Computed values

[r²SCAN+rVV10] W(110) (clean surface), reaction AlMe2(OiPr) → AlMe(OiPr)* + Me* (AlMe2(OiPr) = isopropoxodimethylaluminium) at a full inhibitor layer of butanethiol (bound by BuSH → C4H9* + S* + ½ H2; 2.7 per nm²), supercell area of 1.48 nm² (remark: not checked against measurements; the inhibitors move aside, over an unknown barrier): reaction energy (from the separated reactants to the adsorbed products) = -0.91 eV
[rev-vdW-DF2//r²SCAN+rVV10] Ru(0001) (clean surface), reaction Ti(NMe2)4 → C8H23N4Ti* + H* (by C-H scission; Ti(NMe2)4 = tetrakis(dimethylamido)titanium) at a full inhibitor layer of butanethiol (bound by BuSH → C4H9S* + ½ H2; 5.7 per nm²), less one molecule per cell,, supercell area of 1.57 nm² (remark: not checked against measurements; a product has no bond to the surface, and might desorb): reaction energy (from the separated reactants to the adsorbed products) = 0.53 eV
[optB88-vdW//rev-vdW-DF2] BO* → B* + O* on Si-terminated CoSi2(111) (remark: not checked against measurements): reaction energy (each species adsorbed separately) = 1.66 eV
[optB88-vdW//rev-vdW-DF2] AlBr2Cl* → AlBrCl* + Br* on the Al-terminated Al3Ti(110) surface (remark: this method puts whole depositions too far uphill): reaction energy (each species adsorbed separately) = 0.12 eV
[optB88-vdW//rev-vdW-DF2] the reaction Si(CH3)2(N(C(CH3)(NCH(CH3)2))(CH(CH3)2))* → iPr-amd* + Si(CH3)2* on Cu(111), iPr-amd: N,N'-diisopropylacetamidinate (remark: not checked against measurements): reaction energy (each species adsorbed separately) = 0.43 eV
[optB88-vdW//rev-vdW-DF2] CN* dissociation to C* and N* on TaSi2(10-12) terminated by Si (remark: not checked against measurements; the surface itself rearranges): reaction energy (each species adsorbed separately) = -0.63 eV
[ωB97M-V//r²SCAN+rVV10] amorphous Si3N4 with 4.3 NH2 and 4.3 NH per nm², reaction [C5H7O2]* + Ru(tmm)(CO)3 → [C5H7O2]Ru(tmm)(CO)2* + CO (Ru(tmm)(CO)3 = tricarbonyl(trimethylenemethane)ruthenium) at a full inhibitor layer of acetylacetone (enol) (bound by Hacac + NH2* → C5H7O2* + NH3; 3.4 per nm²), less one molecule per cell,, 1.16 nm² cell (remark: not checked against measurements; its edge-sharing tetrahedra may be unusually reactive; one patch of a glass that a learned potential made; the slab has a lower form): reaction energy (from the separated reactants to the adsorbed products) = 0.37 eV, reaction energy (from the separated reactants to the separated products) = 0.58 eV
[r²SCAN+rVV10//rev-vdW-DF2] the reaction Ru(CO)2* → Ru(CO)* + CO* on Al-terminated RuAl(100) (remark: this method puts whole depositions too far uphill): reaction energy (each species adsorbed separately) = 1.65 eV
[HSE06-D3(BJ)//r²SCAN+rVV10 with a CCSD(T) cluster correction] (110) surface of silicon with every outermost atom terminated by a single hydrogen atom, etch step (*Si)SiF3 + HF(g) → *SiH + SiF4(g) (HF breaking the last Si-Si back bond; once the site has reacted with 2 HF), in-plane cell area of 1.25 nm² (remark: not checked against measurements; may include the relief of strain in an etched pit): reaction energy (from the separated reactants to the separated products) = -2.65 eV, reaction energy (from the separated reactants to the adsorbed products, before desorption) = -2.89 eV, desorption energy of the gaseous product = 0.24 eV
[RPBE//r²SCAN+rVV10] pristine TiN(100) surface, reaction Sn(NMe2)4 → Sn(NMe2)3* + NMe2* (dissociative adsorption), surface supercell of 1.16 nm² (remark: not checked against measurements): reaction energy (from the separated reactants to the product) = -0.50 eV, reaction energy (from the separated reactants to the product, at the best site found) = -0.77 eV
[RPBE//r²SCAN+rVV10] otherwise clean Si(001)-2×1, with one Sb atom as the first atom's partner in its dimer, reaction Cl* + H* → HCl(g) (recombinative desorption) at neighbouring atoms of two dimers in one row (Si-Cl and Si-H), 2.36 nm² cell (remark: not checked against measurements): reaction energy (to the separated products) = 2.39 eV, reaction energy (to the adsorbed products, before desorption) = 2.34 eV, desorption energy of the gaseous product = 0.05 eV
[RPBE//rev-vdW-DF2] dissociation of CHNH2* into CNH2* and H* on N-terminated ε-TaN(10-11) (remark: not checked against measurements): reaction energy (each species adsorbed separately) = -0.27 eV
[ωB97M-V//r²SCAN+rVV10] OH-terminated amorphous Al2O3 (7.2 OH nm⁻²), reaction O-H* + AlMe2(OiPr) → O-AlMe2* + iPrOH (AlMe2(OiPr) = isopropoxodimethylaluminium), supercell area of 1.11 nm² (remark: not checked against measurements; includes a surface proton's move; one patch of a glass that a learned potential made; the slab has a lower form): reaction energy (from the separated reactants to the adsorbed products) = -2.36 eV, reaction energy (from the separated reactants to the separated products) = -1.80 eV, desorption energy of the gaseous product = 0.56 eV
[RPBE//rev-vdW-DF2] reaction SiH2Br* → SiH2* + Br* on Si-terminated ZrSi2(021) (axes c < a < b) (remark: not checked against measurements): reaction energy (each species adsorbed separately) = -0.50 eV
[ωB97M-V//r²SCAN+rVV10] otherwise H-covered 4H-SiC(11-20), reaction H(g) + CH3* → CH4(g) (abstraction by a radical) at a surface Si atom, next to an H-covered C atom, in-plane cell area 1.07 nm² (remark: not checked against measurements): reaction energy (from the separated reactants to the separated products) = -0.82 eV
[optB88-vdW//rev-vdW-DF2] the reaction Al(CH3)3* + NiCl2* → Al(CH3)3Cl* + NiCl* on Al/Ni-terminated NiAl(110) (remark: this method puts whole depositions too far uphill): reaction energy (each species adsorbed separately) = 0.28 eV
[optB88-vdW//rev-vdW-DF2] Al(CH3)3I* → Al(CH3)3* + I* on the Al-terminated Al3Ta(110) surface (remark: this method puts whole depositions too far uphill): reaction energy (each species adsorbed separately) = -0.36 eV
[r²SCAN+rVV10] amorphous phase of MgSiO3, reaction Si-O + NH3 → Si-NH2 + H-O of one molecule with one Si-O bond, single representative site, bond length 1.62 Å, nearest neighbors 4 O for the attacked Si and 1 Si and 3 Mg for the leaving O, whose other bonds lie at 80°, 128° and 139° to the breaking bond (remark: this method missed its lab check on reaction energies; a learned potential made the glass; other bonds change too; the search is unsure in glasses with a metal; includes a settling of the glass itself; counted from a lower form of the glass): reaction energy (from the free gas and the empty glass, negative if favourable) = 1.71 eV
[r²SCAN+rVV10//rev-vdW-DF2] surface reaction HfCl3_ads → HfCl2_ads + Cl_ads on HfN(100), Hf/N termination (remark: this method puts whole depositions too far uphill; the program warned about an electronic state): reaction energy (each species adsorbed separately) = -0.12 eV
[r²SCAN+rVV10//rev-vdW-DF2] *Al(C2H5)2 + *RhF6 → *Al(C2H5)2F + *RhF5 on the mixed Al/Rh-terminated RhAl(110) surface (remark: this method puts whole depositions too far uphill): reaction energy (each species adsorbed separately) = -4.35 eV
[optB88-vdW//rev-vdW-DF2] surface reaction AlBr2Cl_ads → AlBr2_ads + Cl_ads on Al3Sc(111), Al/Sc termination (remark: this method puts whole depositions too far uphill): reaction energy (each species adsorbed separately) = -0.12 eV
[r²SCAN+rVV10//rev-vdW-DF2] surface reaction AlH2_ads → AlH_ads + H_ads on IrAl(110), Al/Ir termination (remark: this method puts whole depositions too far uphill; a bond is so stretched that an adsorbate may be little more than its pieces): reaction energy (each species adsorbed separately) = -0.04 eV
[r²SCAN+rVV10//rev-vdW-DF2] CH3CH2C(C)(O)CHCHC(ads) → CH3CH2C(O)CHCHC(ads) + C(ads) on Rh(211) (remark: not checked against measurements; the slab's lower magnetic state isn't used): reaction energy (each species adsorbed separately) = -0.65 eV
[optB88-vdW//rev-vdW-DF2] CH2CHCH2 + O → CH2CCH2 + OH reaction with all species adsorbed on Ir(211) (remark: not checked against measurements): reaction energy (each species adsorbed separately) = 0.46 eV